DFT results

Within r2SCAN+rVV10, HfVS2Te2 (P-6m2) is found to have a formation energy of -1.02 eV/atom.
Within PET-OMat-S (machine-learned potential), AuCu5 (P-62m) is found to have a formation energy of -0.01 eV/atom.